DFT results

## monoclinic LuAlC (space group #11)
HSE06 results
average volume per atom: 15.5 Å3/atom

## Ga7AlTe3Se5 (space group P3m1), Cl substituting for Se (site 2 of 5), 1 in 15
HSE06+D3(BJ) results
remark: doubtful
calculated max. energy gap near E_F: 0.682 eV
M_tot per cell: 1 μB

## MnVP2O8F2 (space group P-1), neutral Mn-on-P antisite, 28-atom cell
PBEsol+DMFT results
largest screened d-shell local moment in the paramagnetic phase: 3.911 μB
highest instantaneous on-site magnetic moment of the d electrons: 3.999 μB

## trigonal Ti₃InS₆ (space group #164), substitutional Cl impurity at the S site (site 1 of 3), 1/24 substitution
HISS results
near-Fermi-level density of states (DOS, window half-width ≈ 0.4 eV): 0.322 states/eV per atom

## monoclinic Fe₂Pd₃Ni (space group #12), (100) surface plane, 3.9 Å slab
PBEsol results
net magnetization: 1.41 μB/atom

## monoclinic ordered In₂S₀.₅SeTe₁.₅ (space group #8)
rVV10 results
lattice parameter a: 7.367 angstrom
cell parameter along the b axis: 4.144 angstrom
length of lattice vector c: 19.80 angstrom

## hexagonal Y₃Pd₂Sn₃ (space group #189)
r2SCAN results
near-Fermi-level density of states (DOS, window half-width ≈ 0.2 eV): 0.491 states/eV per atom

## hexagonal Ti₆CoIn₂ (space group #189), substitutional Pb impurity at the In site, 1/6 substitution
r2SCAN results
energy of substitution: 0.02 eV

## monoclinic ordered Mg₀.₁₂₅Zn₀.₈₇₅S₀.₆₂₅Se₀.₃₇₅ (space group #8), neutral Zn-site vacancy (site 7 of 7), calculated in a cell of 32 atoms
r2SCAN results
calculated max. energy gap near E_F: 2.468 eV
calculated occupied-unoccupied gap: 0.000 eV

## wolframite-type scandium tantalate (space group #13), substitutional Ga impurity at the Ta site, 1/4 substitution
r2SCAN+D3(BJ) results
energy of substitution: 8.76 eV

## rhombohedral Ni (nickel) (space group #166), (101̄1) surface plane, 10.5 Å slab
HSE06 results
remark: doubtful: it includes the strain energy of another functional's geometry
γ_surf: 1.69 J m-2
experiment: Ni (fcc, Fm-3m): mean surface energy = 2.27 J/m² (best value, extrapolated to 0 K)

## triclinic ordered ZrIBr₀.₇₅Cl₀.₂₅ (space group #1)
LDA results
remark: doubtful: it includes the strain energy of another functional's geometry
E_mix (ref. ZrICl and ZrIBr, both Cm): 0.339 meV atom⁻¹

## Ba2SrIn2As4 (space group C2/m), (010) surface, 4.3 Å film
HSE06 results
ionisation energy: 2.89 eV

## monoclinic ordered Ga₀.₇₅Al₀.₂₅P₀.₃₇₅As₀.₆₂₅ (space group #6), neutral antisite As on the Al sublattice (site 2 of 2), 32-atom cell, chemical potentials of the pure elements
mBEEF results
remark: doubtful: it includes the strain energy of another functional's geometry
E_f: 2.89 eV

## Zr2TaFe, (110) film, about 9 Å thick
PBEsol results
lattice parameter a: 4.376 angstrom
cell parameter along the b axis: 7.418 angstrom
avg. NN distance r_NN: 2.601 angstrom
separation of the outermost nuclei along the surface normal: 6.740 angstrom

## hexagonal NbSe₂ (niobium diselenide) (space group #194), substitutional Ta impurity at the Nb site (site 1 of 2), 1/12 substitution
rVV10 results
lattice parameter a: 3.515 angstrom
length of lattice vector c: 25.27 angstrom
average distance from the dopant site to its 6 nearest neighbors: 2.629 angstrom
relative variation of the volume per atom: 0.160 %

## hexagonal Ta₃GaC₂ (space group #194), neutral Ga-site vacancy, calculated in a cell of 48 atoms
r2SCAN results
average outward breathing displacement of the defect's nearest neighbours: -0.015 angstrom
max. displacement of host atoms: 0.075 angstrom

## tetragonal Y₂PdGa₇ (space group #99), neutral Ga-site vacancy (site 1 of 5), calculated in a cell of 30 atoms
r2SCAN+D3(BJ)-ATM results
near-Fermi-level density of states (DOS, window half-width ≈ 0.4 eV): 0.312 states/eV per atom

## tetragonal Ta₂WC₃ (space group #139), (001) surface plane, 6.6 Å slab
PBEsol results
γ_surf: 1.69 J m-2

## hexagonal Ti₃Nb₂Ge₃ (space group #193), substitutional Ta impurity at the Ti site, 1/12 substitution
HSE06 results
near-Fermi-level density of states (DOS, window half-width ≈ 0.4 eV): 0.520 states/eV per atom

## orthorhombic Fr₂Ga₃ (space group #69), substitutional Sn impurity at the Ga site (5-fold site), 1/18 substitution
PET-MAD-S 1.6 (machine-learned potential) results
energy of substitution: 0.01 eV

## hexagonal MgLaSn (space group #194), neutral La-site vacancy (site 1 of 2), calculated in a cell of 36 atoms
PBEsol results
average outward breathing displacement of the defect's nearest neighbours: -0.288 angstrom
max. displacement of host atoms: 0.982 angstrom

## rhombohedral BeHg₃TeS₃ (space group #160)
SevenNet-0 (machine-learned potential) results
heat of formation: -0.26 eV atom⁻¹

## tetragonal FeCoNi₃ (space group #107), (110) surface plane, 3.5 Å slab
HISS results
remark: doubtful: the cells may be in different spin or electronic states, so their differences needn't come from the stated change
net magnetization: 1.60 μB/atom